Q: What does r2SCAN+rVV10 give for monolayer MoS₂ with 1.4 × 10¹⁴ cm⁻² of adsorbed hydrogen (1.40 nm² cell)?
A: The shift of the vacuum level from the unmodified surface (against the potential deep in the slab) is -0.25 eV.

Task: estimate the RPBE//rev-vdW-DF2 result for CH₃CH₂I(ads) → C₂H₅(ads) + I(ads) on Ir(111) with 1.9 nm⁻² of preadsorbed hexafluoroacetylacetonate (1.61 nm² cell, hfac: hexafluoroacetylacetonate) (remark: further bonds break past the saddle; the reactant is unbound in this method, so this means little).
Answer: activation barrier from the adsorbed reactant 0.20 eV

Task: estimate the r2SCAN on HSE06 geometries result for a complex of a C substitutional on O and a Si substitutional on Al in α-Al₂O₃ (charge +2, spin 1/2, about C1 symmetry, nucleus: Al with 5 O at 1.84 to 1.98 Å and 1 C at 2.09 Å, 2.09 Å from the atom with the most spin) (remark: the isotropic part lacks core polarization).
Answer: isotropic ²⁷Al hyperfine coupling a 25.8 MHz and axial ²⁷Al hyperfine coupling b (A∥ = a + 2b) 5.85 MHz

Q: What does r2SCAN on HSE06 geometries give for a complex of a C substitutional on O and a Si substitutional on Hf in HfO₂ (space group Pca2₁, orthorhombic) (charge +1, spin 1/2, on the O site with 4 Hf at a mean 2.18 Å, about C1 symmetry, nucleus: Hf with 7 O at 2.03 to 2.27 Å, 3.47 Å from the atom with the most spin) (remark: the electron may be partly the host's own; the isotropic part lacks core polarization)?
A: The isotropic ¹⁷⁷Hf hyperfine coupling a is 15.0 MHz and the axial ¹⁷⁷Hf hyperfine coupling b (A∥ = a + 2b) is 1.10 MHz.

Q: What does r2SCAN + one-dimensional multiphonon theory with HSE06 coupling give for P on Si's site next to P on Si's site in β-Si3N4 (space group P63/m) (net spin 0 μB at charge 0 and 1 μB at charge -1) (remark: it has rearranged away from the named sites; one charge is never the lowest (negative U); from an extrapolated curve; such values missed their lab check badly, and real capture can be far faster)?
A: The direct multiphonon capture cross-section at 300 K (electron capture at charge 0) is 1.4e-16 cm².

Task: estimate the rev-vdW-DF2 result for a heterobilayer of antiparallel GaSe-type AlS stacked on PtS₂ in the AbC AccA configuration (sites lettered from the bottom, anions in capitals, strained to a common lattice) (remark: not checked against measurements).
Answer: valence band maximum relative to the vacuum above -6.018 eV and conduction band minimum relative to the vacuum above -4.533 eV

Task: estimate the r2SCAN+rVV10 result for zinc blende GaN with Mg on 8.33% of the cation sites and Ta on 4.17% of the cation sites (stress-free, one quasi-random Ga42Mg4Ta2N48 cell) (remark: not checked against measurements).
Answer: energy relative to the wurtzite phase 53.8 meV per formula unit

Q: What does BEEF-vdW on rev-vdW-DF2 geometries give for an ordered monolayer of the alkyne C8H6 (R-C≡CH → RCC* + ½ H2, R = phenyl) on clean Al(111) (4.84 molecules per nm², 2 per cell) (remark: this kind of calculation missed its lab check; such changes were mostly too negative; a thicker slab binds a little more weakly)?
A: The change in work function on coating is -0.99 eV.

Task: estimate the DD-RSH-CAM result for a Ta substitutional on Si in HfSiO₄ (space group I4₁/amd, tetragonal) (remark: this method missed its lab check on levels).
Answer: emission width at 300 K (hole capture at charge 0) 0.80 eV

Task: estimate the collision-limit rate theory on ωB97M-V//ωB97X-D3(BJ) result for the ligand redistribution MoH(O)₂Br(g) + BH₃(g) → MoH₂(O)₂(g) + BH₂Br(g) (remark: not checked against measurements; no saddle was found, and the real rate may be far lower; the pair may be trapped as a complex).
Answer: log10 of an upper bound on the rate constant in cm³ molecule⁻¹ s⁻¹ (100 °C, high-pressure limit) -17.7, log10 of an upper bound on the rate constant in cm³ molecule⁻¹ s⁻¹ (200 °C, high-pressure limit) -15.8, log10 of an upper bound on the rate constant in cm³ molecule⁻¹ s⁻¹ (300 °C, high-pressure limit) -14.6 and log10 of an upper bound on the rate constant in cm³ molecule⁻¹ s⁻¹ (400 °C, high-pressure limit) -13.8

Q: What does r2SCAN+rVV10 give for the band of the antisymmetric Sn-O stretch of O bonded to Hf and three Sn (the lower in wavenumber of 2 such; one mode per cell) at the reacting site after the step HfCl4 → HfCl3* + Cl* on clean SnO₂(110) (rutile) (1.3 nm² cell) (remark: such values missed their lab check in r2SCAN+rVV10; the product may have lower forms; less sure, as it couples to atoms that were held)?
A: The harmonic wavenumber is 506 cm-1.

Q: What does HSE06 on r2SCAN geometries give for a Ga atom (bonded to 6 O at 1.90 to 2.17 Å) in amorphous InGaO_x (In/Ga = 3/1) (defect-free, quenched sample 7) (remark: such values missed their lab check; a learned potential made the glass)?
A: The quadrupole coupling C_Q of ⁷¹Ga is -12.0 MHz.